According to DFT-r2SCAN, LiSi2N3 [Cmc21] has an upper-bound estimate of the polarization reversal barrier E_b of 287 meV atom⁻¹ and a polar well depth ΔE per atom (upper bound) of 287 meV atom⁻¹. At the DFT-r2SCAN level, orthorhombic MgSiN₂ shows an upper-bound estimate of the polarization reversal barrier E_b of 267 meV atom⁻¹, a polar well depth ΔE per atom (upper bound) of 267 meV atom⁻¹ and an upper bound on the ideal switching field of 55.0 MV/cm.